Simulation summary

Compound & Case & Functional & Remark & Energy to move a solute from an interstitial site in bulk NiSi$_{2}$ to the NiSi$_{2}$ fracture surface (negative if bound) [eV] \\
\hline
interstitial F at the Si-terminated NiSi$_{2}$(111)/Ta-terminated WC-type TaN(0001) coincidence interface & area per solute 0.88 nm², supercell with 7:12 surface cells, rotation angle 10.9°, in-plane strains in TaN of -1% and -1% & DFT (r2SCAN) & not checked against measurements; an idealized interface, with no sites tried inside the TaN; the host has moments that may be an artifact; the conductor would break within itself first & -4.14 \\